formula  symmetry  case  method  remark  result
cod adsorbed on Rh(211)  -  cod: 1,5-cyclooctadiene  r²SCAN+rVV10//rev-vdW-DF2  the same calculation in rev-vdW-DF2 missed its lab check; the slab's lower magnetic state isn't used  adsorption energy (negative if bound) -3.17 eV; formation energy (against CH4(g) and H2(g)) 6.04 eV
Si(001)-(2×1) with all other surface sites capped by Br  -  reaction SiH4(g) → SiH3* + H* (dissociative adsorption) at the two atoms of one dimer (bare Si and bare Si), in-plane supercell area 2.36 nm²  r²SCAN+rVV10  -  zero-point correction to the activation barrier (from the adsorbed state) -0.02 eV; zero-point correction to the transition-state energy (relative to the separated reactants) 0.03 eV; zero-point correction to the adsorption energy before reaction 0.05 eV; zero-point correction to the reaction energy (from the separated reactants to the product) 0.07 eV
NiSi2  -  close-packed ledge of type A, with a fourfold microfacet, on (111)-oriented surfaces, fluorite structure, unreconstructed, terrace ending in a whole Si-Ni-Si layer, one layer high, from the vicinal (335) surface with terraces 12.1 Å wide, lowest-energy edge termination in PBEsol at midway chemical potentials, whose least coordinated atom is Si with 5 neighbours, stoichiometric, mean over the Si atoms with 6 neighbours within 2.80 Å  DFT (PBEsol)  -  outward displacement from the bulk site (normal to the vicinal surface) -0.11 Å; mean change in its bond lengths from the bulk -1.9 %
β-Si3N4(0001) with 6.0 Cl and 6.0 NH per nm²  -  surface Si atom (bonded to 3 N and Cl; 1.8 Å below the surface's top heavy atom; one of 9 alike)  HSE06 ΔSCF on r²SCAN+rVV10 geometries  its lab check passed, but had no case like this  core-level Si 2p3/2 binding energy (from the vacuum level, calibrated to one measured line) 107.39 eV; core-level Si 2p3/2 binding-energy shift (relative to the substrate's own line) 0.45 eV
amorphous multicomponent oxide with In, Ga and Zn cations in a mole ratio of 5:1:3  -  O atom (bonded to 3 In and 1 Zn at 1.95 to 2.31 Å), non-defective cell, melt-quench realization 2  r²SCAN with semicore states  such values missed their lab check; a learned potential made the glass  quadrupole coupling C_Q of ¹⁷O 1.75 MHz
clean Ru(0001) surface  -  1,3-dimethylimidazol-2-ylidene adsorbed, in-plane cell area 1.01 nm²  transition-state theory on rev-vdW-DF2//r²SCAN+rVV10  this method missed its lab check on desorption  Arrhenius activation energy of molecular desorption (250 °C) 2.74 eV; log10 of the rate constant of molecular desorption in s⁻¹ (150 °C) -13.1; log10 of the rate constant of molecular desorption in s⁻¹ (250 °C) -6.8; log10 of the rate constant of molecular desorption in s⁻¹ (350 °C) -2.6; log10 of the rate constant of molecular desorption in s⁻¹ (450 °C) 0.4
Mo  Im-3m  Mo-site Ru at the energy barrier top for 1/2[1-11] shear on (110)  RPBE on r²SCAN geometries  not checked against measurements  segregation energy (on the site nearest the fault plane, negative if bound) -0.510 eV
(010)-oriented β-Ga2O3 with a hydroxylated surface (5.8 bridging and 5.8 terminal OH per nm²), treated with HF to an adsorbed density of 0.7 nm⁻²  -  reaction HF(g) → HF(surface, split or whole), 1.37 nm² slab cell  RPBE//r²SCAN+rVV10  not checked against measurements  mean reaction energy (from zero up to this coverage) -0.76 eV